Relaxed structures from a DFT study of Co on Ga's site at the threading mixed (a+c) dislocation in GaN (P63mc)

They can include metastable forms and reference structures, such as a clean host or a free molecule. Learned potentials proposed many of the starting structures, and made any amorphous part.

The defect in the dipole's cell (CoGa335N336, charge +2, net moment 0.2 μB), relaxed in r2SCAN:
672
Lattice="19.2073 -19.3712 2.4399 18.9034 19.3712 -3.2153 0 0 10.3674" pbc="T T T"
N 16.956 11.995 -1.871
N 21.717 9.214 -1.77
N 20.172 11.985 -1.758
N 23.341 11.994 -1.788
N 15.473 14.846 -1.824
N 18.724 14.771 -1.666
Ga 13.682 10.158 -1.554
N 21.92 14.762 -1.638
Ga 28.044 7.468 -1.463
N 17.444 17.577 -1.458
Ga 26.454 10.165 -1.353
N 20.622 17.537 -1.439
Ga 16.899 10.117 -1.277
Ga 15.341 12.944 -1.327
Ga 24.922 7.424 -1.183
Ga 23.305 10.157 -1.171
Ga 24.938 12.914 -1.178
Ga 26.638 4.716 -1.101
Ga 18.555 7.35 -1.138
Ga 21.766 7.388 -1.078
Ga 20.12 10.133 -1.147
Ga 18.576 12.9 -1.132
Ga 21.776 12.906 -1.089
Ga 17.154 15.702 -1.012
Ga 20.346 4.614 -0.908
Ga 23.524 4.648 -0.929
Ga 20.358 15.672 -0.944
Ga 28.588 2.1 -0.803
Ga 35.312 0.988 -0.665
Ga 32.166 1.293 -0.663
Ga 25.455 1.915 -0.687
Ga 19.078 18.454 -0.726
Ga 19.145 1.825 -0.62
Ga 22.302 1.867 -0.627
Ga 30.299 -0.513 -0.51
Ga 21.062 -0.925 -0.294
Ga 24.219 -0.889 -0.324
Ga 27.352 -0.805 -0.347
N 7.074 4.638 -0.284
N 32.553 4.835 -0.347
Ga 34.156 3.802 -0.176
Ga 12.853 0.542 -0.128
N 10.35 4.571 -0.112
N 8.862 7.393 -0.066
Ga 26.216 -3.635 0.016
Ga 9.873 0.841 0.03
Ga 3.554 0.918 0.043
Ga 6.721 0.91 0.036
N 31.326 -4.397 0.122
N 10.526 10.204 0.095
Ga 29.495 -3.579 0.236
N 12.12 7.32 0.22
Ga 16.803 -3.792 0.318
Ga 5.436 3.694 0.258
Ga 8.646 3.664 0.329
N 13.714 4.404 0.41
N 29.559 4.822 0.37
N 13.725 10.176 0.419
Ga 7.209 6.467 0.45
N 27.998 7.473 0.48
Ga 11.922 3.577 0.557
Ga 10.427 6.412 0.639
N 15.332 7.279 0.593
N 26.414 10.184 0.592
N 15.376 12.969 0.641
Ga 31.279 -6.306 0.725
N 12.211 -4.758 0.74
N 16.92 10.122 0.688
Ga 15.405 -6.578 0.842
Ga 31.201 4.093 0.78
N 26.612 4.689 0.842
N 18.571 7.329 0.825
N 24.904 7.417 0.763
N 20.12 10.135 0.811
N 23.285 10.166 0.779
N 18.574 12.92 0.828
N 24.898 12.946 0.771
N 10.651 -7.431 0.902
N 17.134 4.501 0.933
N 21.769 7.375 0.876
Ga 12.084 9.202 0.864
N 21.752 12.928 0.865
N 17.131 15.733 0.949
N 33.476 -1.654 0.986
N 23.535 4.622 1.023
Ga 13.675 6.289 1.02
Ga 29.618 6.626 0.977
N 20.322 15.705 1.013
Ga 13.853 -9.257 1.095
N 28.633 2.023 1.143
N 20.371 4.581 1.053
Ga 28.023 9.281 1.094
Ga 13.7 12.048 1.068
N 7.555 -7.387 1.247
Ga 13.858 -4.036 1.187
Ga 33.119 -3.543 1.231
Ga 15.282 9.171 1.188
N 19.033 18.494 1.229
Ga 12.283 -6.576 1.349
N 9.228 -4.665 1.277
N 35.33 1.04 1.296
N 32.201 1.356 1.272
N 19.171 1.779 1.339
N 22.335 1.834 1.329
N 25.493 1.876 1.269
Ga 26.51 6.534 1.344
Ga 16.938 11.979 1.345
N 30.294 -0.552 1.403
N 16.011 1.631 1.356
Ga 16.959 6.399 1.408
Ga 18.515 9.199 1.405
Ga 24.883 9.25 1.357
Ga 23.34 11.992 1.446
Ga 15.457 14.795 1.382
Ga 10.697 -9.232 1.526
N 6.159 -4.608 1.499
Ga 28.21 3.853 1.469
Ga 23.379 6.481 1.531
Ga 21.721 9.226 1.46
Ga 20.159 11.978 1.468
N 11.197 -1.986 1.572
N 24.248 -0.925 1.631
N 27.375 -0.854 1.602
Ga 15.617 3.506 1.597
Ga 20.197 6.451 1.554
Ga 18.702 14.747 1.556
Ga 21.9 14.746 1.591
N 8.053 -1.852 1.686
N 14.756 -1.377 1.704
N 17.905 -1.058 1.724
N 21.086 -0.965 1.663
Ga 35.142 -0.844 1.723
Ga 18.82 3.653 1.75
Ga 25.145 3.737 1.694
Ga 9.164 -6.505 1.793
N 4.889 -1.833 1.756
Ga 32.114 -0.568 1.849
N 12.831 0.569 1.802
Ga 22.006 3.699 1.775
N 34.131 3.891 1.769
Ga 17.422 17.54 1.767
Ga 20.593 17.514 1.787
Ga 10.83 -3.825 1.858
N 23.039 -3.712 1.942
N 19.879 -3.748 2.02
N 26.247 -3.675 1.977
N 3.582 0.942 1.998
N 6.749 0.937 1.991
N 9.892 0.879 1.983
Ga 23.966 0.949 2.047
Ga 27.14 1.031 1.978
Ga 30.308 1.431 1.975
N 23.063 -14.727 2.116
Ga 7.76 -3.71 2.139
Ga 17.675 0.83 2.107
Ga 20.809 0.91 2.08
Ga 33.828 2.037 2.079
N 19.893 -14.719 2.181
N 24.828 -11.971 2.247
N 21.629 -6.485 2.187
N 24.822 -6.461 2.167
N 29.51 -3.569 2.176
N 5.464 3.717 2.216
N 21.631 -11.979 2.265
N 23.273 -9.225 2.257
N 26.49 -9.201 2.315
N 28.061 -6.405 2.316
N 16.773 -3.88 2.257
Ga 4.626 -3.693 2.253
Ga 29.033 -1.685 2.33
Ga 14.655 0.577 2.25
N 8.681 3.695 2.292
N 16.783 -14.641 2.373
N 18.479 -11.959 2.431
N 20.099 -9.242 2.359
N 18.479 -6.533 2.375
Ga 19.561 -1.883 2.44
Ga 22.72 -1.841 2.382
Ga 25.878 -1.795 2.371
Ga 12.873 -1.393 2.407
Ga 9.694 -1.004 2.388
Ga 6.51 -0.931 2.45
N 7.233 6.485 2.41
Ga 19.589 -18.448 2.508
Ga 16.397 -2.032 2.534
Ga 3.339 -0.924 2.482
N 11.957 3.59 2.518
N 16.944 -9.246 2.625
N 31.108 3.74 2.585
N 10.465 6.426 2.606
Ga 21.469 -15.685 2.714
N 31.345 -6.297 2.701
Ga 21.498 -4.622 2.688
Ga 24.672 -4.587 2.661
Ga 11.556 1.695 2.711
Ga 2.032 1.847 2.723
Ga 5.201 1.849 2.706
Ga 8.374 1.817 2.723
Ga 18.333 -15.672 2.824
Ga 23.223 -12.909 2.847
N 15.344 -11.916 2.768
Ga 23.242 -7.372 2.84
N 15.345 -6.555 2.781
Ga 27.924 -4.506 2.784
N 12.12 9.193 2.837
Ga 20.066 -12.916 2.936
Ga 21.702 -10.152 2.935
Ga 24.877 -10.128 2.907
Ga 26.444 -7.332 2.894
Ga 18.396 -4.68 2.86
Ga 7.093 4.613 2.938
Ga 32.695 4.705 2.901
N 29.578 6.514 2.913
Ga 28.086 -10.116 3.032
N 13.792 -9.231 3.034
Ga 20.096 -7.406 2.951
N 13.727 -3.787 3.011
N 13.739 6.294 2.998
N 27.984 9.235 3.034
N 13.721 12.061 3.041
Ga 18.561 -10.155 3.121
Ga 29.679 -7.279 3.134
Ga 10.354 4.531 3.099
Ga 16.948 -12.872 3.183
N 12.202 -11.879 3.249
Ga 16.979 -7.432 3.241
N 33.114 -3.525 3.189
Ga 8.85 7.377 3.151
N 15.312 9.168 3.16
N 12.218 -6.521 3.289
Ga 15.327 -4.72 3.334
N 26.465 6.489 3.287
N 24.86 9.231 3.303
Ga 10.491 10.188 3.307
N 16.959 11.992 3.312
Ga 31.369 -4.438 3.351
N 28.143 3.768 3.405
N 16.985 6.377 3.374
Ga 12.081 7.295 3.43
N 18.53 9.194 3.366
N 21.717 9.216 3.414
N 20.171 11.988 3.426
N 23.34 11.995 3.396
N 15.484 14.835 3.354
Ga 15.427 -10.124 3.466
N 10.641 -9.2 3.467
N 15.545 3.518 3.534
N 20.189 6.426 3.511
N 23.35 6.449 3.482
N 18.721 14.778 3.519
N 21.918 14.765 3.546
Ga 13.842 -12.753 3.638
N 25.09 3.684 3.643
Ga 13.766 4.421 3.648
Ga 29.78 4.71 3.629
Ga 13.682 10.157 3.629
Ga 13.847 -7.437 3.686
N 9.108 -6.46 3.737
N 35.097 -0.809 3.676
N 18.776 3.621 3.708
N 21.959 3.657 3.729
Ga 28.064 7.438 3.721
N 20.614 17.541 3.745
N 17.424 17.592 3.729
N 10.741 -3.74 3.799
N 32.096 -0.528 3.791
Ga 15.302 7.289 3.803
Ga 26.459 10.157 3.832
Ga 12.271 -10.09 3.905
N 27.069 0.972 3.936
N 30.222 1.31 3.895
Ga 16.9 10.115 3.907
Ga 15.345 12.936 3.858
Ga 12.357 -4.727 3.984
N 20.752 0.861 4.033
N 23.902 0.895 4.001
N 33.821 2.115 4.029
Ga 18.556 7.35 4.046
Ga 24.925 7.424 4.001
Ga 20.12 10.134 4.037
Ga 23.305 10.158 4.013
Ga 24.94 12.912 4.006
Ga 10.71 -7.411 4.148
N 7.701 -3.66 4.086
N 17.621 0.79 4.057
Ga 17.093 4.556 4.146
Ga 26.635 4.72 4.087
Ga 21.766 7.389 4.106
Ga 18.575 12.902 4.051
Ga 21.776 12.907 4.095
N 4.578 -3.654 4.205
Ga 33.456 -1.724 4.176
N 14.616 0.548 4.183
Ga 17.15 15.709 4.173
Ga 20.356 15.675 4.241
N 22.668 -1.892 4.336
N 25.834 -1.851 4.327
N 28.971 -1.77 4.292
N 12.823 -1.327 4.343
N 9.643 -0.953 4.348
Ga 20.345 4.614 4.276
Ga 23.522 4.649 4.255
N 19.507 -1.937 4.395
N 3.289 -0.884 4.436
N 6.457 -0.886 4.406
Ga 28.566 2.084 4.384
N 19.611 -18.417 4.465
Ga 7.576 -7.386 4.49
Ga 9.25 -4.69 4.521
N 16.391 -2.111 4.484
Ga 35.296 0.987 4.522
Ga 32.124 1.357 4.458
Ga 25.449 1.913 4.491
Ga 19.069 18.458 4.459
N 21.446 -4.662 4.64
N 24.645 -4.621 4.621
Ga 30.323 -0.53 4.607
Ga 15.989 1.714 4.577
Ga 19.144 1.825 4.564
Ga 22.3 1.867 4.555
N 21.488 -15.662 4.668
Ga 6.148 -4.624 4.735
N 11.496 1.781 4.672
N 1.98 1.886 4.678
N 5.157 1.887 4.661
N 8.338 1.862 4.681
N 18.338 -15.64 4.771
N 23.233 -12.893 4.801
N 23.222 -7.387 4.795
N 18.316 -4.736 4.804
N 27.919 -4.557 4.753
Ga 11.146 -2.067 4.803
Ga 27.357 -0.809 4.828
N 32.584 4.794 4.825
N 20.058 -12.9 4.885
N 21.686 -10.15 4.886
N 24.883 -10.125 4.865
N 20.048 -7.425 4.898
N 26.45 -7.347 4.858
Ga 8.017 -1.883 4.913
Ga 14.739 -1.281 4.942
Ga 17.889 -0.993 4.945
Ga 21.062 -0.925 4.889
Ga 24.22 -0.89 4.859
N 7.075 4.638 4.9
N 28.112 -10.116 4.998
Ga 4.857 -1.855 4.985
Ga 34.194 3.815 5.033
N 16.916 -12.848 5.12
N 18.522 -10.154 5.065
N 29.719 -7.292 5.108
Ga 12.853 0.542 5.056
N 10.35 4.571 5.071
N 8.863 7.393 5.118
Ga 18.076 -17.502 5.225
N 16.904 -7.462 5.184
Ga 23.014 -3.679 5.169
Ga 26.213 -3.638 5.199
Ga 9.873 0.841 5.214
Ga 3.553 0.918 5.227
Ga 6.72 0.911 5.22
Ga 23.101 -14.753 5.346
N 15.204 -4.802 5.273
N 31.324 -4.398 5.301
Ga 19.868 -3.708 5.253
N 10.527 10.204 5.279
Ga 19.952 -14.754 5.416
N 15.365 -10.148 5.405
Ga 21.629 -6.46 5.42
Ga 24.804 -6.435 5.393
Ga 29.481 -3.568 5.404
Ga 5.437 3.694 5.442
N 12.121 7.32 5.404
Ga 21.665 -11.99 5.498
Ga 24.839 -11.979 5.473
Ga 23.28 -9.216 5.487
Ga 26.476 -9.196 5.538
Ga 28.023 -6.388 5.535
Ga 16.802 -3.793 5.502
Ga 8.647 3.664 5.513
Ga 16.857 -14.698 5.596
N 13.778 -12.826 5.565
Ga 20.128 -9.234 5.596
N 13.768 -7.471 5.626
Ga 18.503 -6.505 5.616
N 13.714 4.404 5.594
N 29.732 4.669 5.593
Ga 7.209 6.468 5.634
N 13.726 10.175 5.602
Ga 18.537 -11.979 5.67
Ga 11.922 3.577 5.741
N 28.038 7.424 5.658
N 12.21 -10.135 5.844
Ga 10.427 6.413 5.822
N 15.333 7.279 5.777
N 26.43 10.165 5.776
N 15.376 12.969 5.826
Ga 16.996 -9.257 5.87
Ga 31.276 -6.306 5.904
N 12.209 -4.76 5.924
N 24.919 7.408 5.948
N 16.921 10.122 5.872
Ga 15.419 -11.958 6.014
Ga 15.404 -6.58 6.026
Ga 31.391 3.819 6.018
N 26.643 4.676 6.029
N 18.573 7.329 6.01
Ga 12.084 9.202 6.048
N 20.122 10.134 5.994
N 23.292 10.162 5.963
N 18.575 12.919 6.011
N 21.755 12.926 6.049
N 24.904 12.938 5.955
N 10.649 -7.433 6.088
N 33.467 -1.672 6.15
N 17.135 4.501 6.117
Ga 29.666 6.527 6.112
N 21.774 7.373 6.06
N 17.131 15.732 6.133
N 20.375 4.58 6.237
N 23.545 4.621 6.207
Ga 13.676 6.289 6.203
N 20.323 15.705 6.197
Ga 13.852 -9.262 6.276
N 31.961 1.908 6.318
N 28.611 1.972 6.339
Ga 28.041 9.245 6.267
Ga 13.702 12.044 6.252
N 7.556 -7.392 6.434
Ga 13.857 -4.039 6.372
Ga 33.115 -3.593 6.381
N 25.483 1.873 6.45
Ga 15.283 9.171 6.372
N 19.036 18.496 6.412
Ga 12.294 -11.926 6.5
Ga 12.281 -6.578 6.533
N 9.227 -4.665 6.462
N 35.242 1.068 6.492
N 16.011 1.631 6.54
N 19.17 1.779 6.523
N 22.332 1.834 6.512
Ga 26.531 6.523 6.527
Ga 24.891 9.243 6.539
Ga 16.939 11.979 6.529
N 30.332 -0.571 6.556
Ga 28.252 3.823 6.619
Ga 16.96 6.399 6.591
Ga 18.517 9.198 6.588
Ga 21.725 9.224 6.644
Ga 23.343 11.989 6.629
Ga 15.456 14.797 6.571
Ga 10.7 -9.238 6.711
N 6.158 -4.609 6.683
Ga 20.2 6.451 6.737
Ga 23.387 6.479 6.714
Ga 20.16 11.976 6.651
Ga 18.703 14.745 6.74
N 11.196 -1.987 6.756
N 21.086 -0.965 6.846
N 24.249 -0.925 6.814
N 27.376 -0.855 6.782
Ga 15.619 3.506 6.781
Ga 21.901 14.745 6.775
N 8.051 -1.851 6.87
N 4.886 -1.832 6.941
N 14.756 -1.377 6.888
N 17.905 -1.059 6.908
Ga 35.118 -0.83 6.91
Ga 18.822 3.653 6.933
Ga 25.159 3.735 6.875
Ga 9.164 -6.506 6.978
Ga 10.829 -3.825 7.042
N 12.831 0.569 6.985
Ga 22.011 3.7 6.958
N 34.11 3.955 6.982
Ga 17.431 17.538 6.951
Ga 20.596 17.513 6.972
N 23.038 -3.712 7.125
Ga 32.045 -0.903 7.119
Ga 30.259 1.304 7.125
N 18.02 -17.457 7.182
N 19.878 -3.749 7.204
N 26.245 -3.677 7.161
N 3.572 0.943 7.183
N 6.746 0.938 7.175
N 9.89 0.879 7.167
Ga 23.959 0.95 7.231
Ga 27.113 1.026 7.171
N 23.065 -14.727 7.3
Ga 7.76 -3.71 7.323
N 29.5 -3.551 7.343
Ga 17.674 0.829 7.291
Ga 20.807 0.911 7.264
Ga 33.735 2.107 7.264
N 19.899 -14.719 7.365
N 21.634 -11.978 7.448
N 24.829 -11.97 7.431
N 23.274 -9.225 7.441
N 21.629 -6.485 7.371
N 24.822 -6.461 7.35
N 16.773 -3.881 7.441
Ga 4.625 -3.693 7.437
Ga 14.654 0.577 7.434
N 5.461 3.717 7.4
N 16.799 -14.638 7.54
N 20.1 -9.241 7.542
N 26.491 -9.2 7.499
N 28.063 -6.402 7.5
Ga 29.003 -1.69 7.521
N 8.68 3.695 7.476
N 18.485 -11.958 7.613
N 18.479 -6.534 7.559
Ga 19.561 -1.883 7.624
Ga 22.72 -1.842 7.565
Ga 25.875 -1.799 7.554
Ga 12.872 -1.393 7.59
Ga 9.693 -1.004 7.571
Ga 6.509 -0.931 7.633
N 7.233 6.485 7.594
Ga 19.586 -18.45 7.694
Ga 16.397 -2.033 7.717
Ga 3.335 -0.923 7.666
N 11.956 3.59 7.701
N 16.943 -9.249 7.812
Ga 24.671 -4.588 7.845
N 10.465 6.426 7.789
Ga 21.472 -15.685 7.899
N 31.347 -6.299 7.883
Ga 21.498 -4.622 7.872
Ga 11.556 1.695 7.895
Ga 2.019 1.848 7.906
Ga 5.196 1.849 7.889
Ga 8.372 1.817 7.907
N 31.231 4.071 7.949
Ga 18.338 -15.673 8.001
Ga 23.224 -12.909 8.031
N 15.345 -11.927 7.956
Ga 23.242 -7.372 8.024
N 15.344 -6.558 7.965
Ga 18.396 -4.681 8.043
Ga 27.927 -4.504 7.966
N 12.121 9.193 8.021
Ga 20.069 -12.916 8.119
Ga 21.703 -10.152 8.119
Ga 24.877 -10.127 8.091
Ga 20.097 -7.406 8.135
Ga 26.445 -7.331 8.078
Ga 7.092 4.613 8.122
N 29.55 6.568 8.054
Ga 28.086 -10.116 8.216
N 13.792 -9.237 8.215
N 13.726 -3.79 8.195
Co 32.738 4.812 8.155
N 13.739 6.294 8.182
N 27.979 9.25 8.211
N 13.722 12.061 8.225
Ga 18.563 -10.154 8.304
Ga 29.679 -7.279 8.319
Ga 10.353 4.531 8.283
Ga 8.85 7.377 8.335
N 15.312 9.169 8.344
Ga 16.955 -12.872 8.358
N 12.234 -11.906 8.443
Ga 16.977 -7.435 8.425
N 33.115 -3.524 8.351
N 12.218 -6.526 8.473
Ga 15.327 -4.723 8.517
N 26.467 6.487 8.473
N 18.53 9.194 8.55
N 24.861 9.231 8.486
Ga 10.491 10.188 8.491
Ga 15.423 -10.138 8.642
Ga 31.394 -4.454 8.553
N 28.155 3.76 8.556
N 16.985 6.377 8.557
Ga 12.081 7.296 8.613
N 10.65 -9.214 8.651
N 15.545 3.518 8.718
N 20.189 6.426 8.694
N 23.35 6.447 8.664
Ga 13.854 -12.836 8.795
N 25.095 3.683 8.823
Ga 13.767 4.422 8.832
Ga 29.68 4.836 8.829
Ga 13.847 -7.444 8.868
N 9.112 -6.466 8.921
N 35.104 -0.808 8.857
N 18.777 3.621 8.891
N 21.961 3.657 8.912
N 10.741 -3.742 8.982
N 32.086 -0.578 8.969
Ga 15.302 7.289 8.987
Ga 12.278 -10.113 9.083
N 27.085 0.982 9.127
N 30.28 1.357 9.069
Ga 12.357 -4.731 9.167
N 17.622 0.79 9.24
N 20.754 0.861 9.217
N 23.908 0.897 9.187
N 33.806 2.098 9.209
Ga 10.713 -7.422 9.329
N 7.702 -3.663 9.269
Ga 17.094 4.556 9.33
N 4.58 -3.657 9.389
Ga 33.492 -1.726 9.411
N 14.617 0.549 9.367
N 22.668 -1.892 9.519
N 25.834 -1.848 9.509
N 28.967 -1.749 9.466
N 12.823 -1.327 9.526
N 9.644 -0.955 9.532
N 19.507 -1.937 9.578
N 3.291 -0.885 9.62
N 6.458 -0.888 9.589
N 19.583 -18.411 9.652
Ga 7.582 -7.398 9.671
Ga 9.252 -4.695 9.703
N 16.392 -2.111 9.668
N 21.447 -4.661 9.823
N 24.647 -4.619 9.805
Ga 15.99 1.714 9.761
N 5.158 1.887 9.844
N 21.481 -15.662 9.852
Ga 6.15 -4.629 9.918
N 27.927 -4.549 9.938
N 11.496 1.78 9.855
N 1.981 1.887 9.86
N 8.338 1.862 9.864
N 18.32 -15.634 9.954
N 23.233 -12.893 9.985
N 24.883 -10.124 10.048
N 23.223 -7.386 9.979
N 26.451 -7.345 10.041
N 18.317 -4.737 9.988
Ga 11.147 -2.069 9.986
N 20.059 -12.9 10.068
N 21.686 -10.15 10.069
N 20.049 -7.424 10.082
Ga 8.018 -1.885 10.096
Ga 14.739 -1.281 10.126
Ga 17.89 -0.993 10.129
N 18.523 -10.151 10.249
N 28.112 -10.116 10.182
Ga 4.859 -1.857 10.168
N 16.924 -12.839 10.302
N 29.72 -7.291 10.292
Ga 18.041 -17.492 10.406
N 16.902 -7.463 10.368
Ga 19.869 -3.708 10.437
Ga 23.015 -3.678 10.353
Ga 23.098 -14.753 10.53
N 15.205 -4.801 10.457
Ga 19.944 -14.754 10.6
N 15.358 -10.152 10.586
Ga 21.63 -6.46 10.603
Ga 24.804 -6.434 10.577
Ga 21.666 -11.99 10.682
Ga 24.839 -11.979 10.657
Ga 23.28 -9.215 10.671
Ga 26.476 -9.195 10.721
Ga 28.024 -6.387 10.719
Ga 16.856 -14.68 10.8
N 13.784 -12.843 10.768
Ga 20.129 -9.232 10.78
N 13.77 -7.469 10.809
Ga 18.503 -6.506 10.8
Ga 18.544 -11.974 10.855
N 12.216 -10.129 11.023
Ga 16.995 -9.257 11.051
Ga 15.442 -11.95 11.201
Ga 12.268 -11.91 11.681
N 18.022 -17.451 12.358
